amorphous Al3O3N, reaction Al-O + HBr → Al-Br + H-O of one molecule with one Al-O bond, at one 1.93 Å bond picked for a low product, with the attacked Al bonded to 5 O, and the leaving O to 3 Al at angles of 113° and 124° to the bond, in the product
functional: r2SCAN+rVV10
remark: a learned potential made the glass; other bonds change too; the molecule falls apart with no barrier
distance from the attacked Al to the leaving O: 3.11 Å
distance from the attacked Al to the molecule's Br: 2.47 Å
distance from the molecule's Br to the transferred H: 2.29 Å
distance from the leaving O to the transferred H: 0.97 Å